Simulation summary

formula, space group, system, method, remark, result
SiGe, P3m1, -, HSE06, -, calculated lowest direct bandgap 1.159 eV
Al4P2AsSb, P-42m, -, PBEsol, -, ΔE_f -0.37 eV per atom
LiCo2Tl, P63/mmc, -, PBEsol, -, magnetization M 0.66 Bohr magnetons per atom
Cr2CoGa, Fm-3m, -, RPBE, -, magnetization M 1.49 Bohr magnetons per atom
Sn5S9Se, -, "atomically thin sheet, biaxially strained in plane by +3%", PBE, -, direction-averaged hole mass m_h (harmonic mean) 0.499 m_0
lithium osmate, R-3c, -, PBE, -, electronic density of states near the Fermi level (within about 0.2 eV) 0.532 states/eV per atom
ZnGa6SiN8, Pm, -, LDA, -, calculated lowest direct bandgap 1.718 eV
Ga4Al2NAs5, P3m1, -, PBE, doubtful: it includes the strain energy of another functional's geometry, ΔE_f -0.22 eV per atom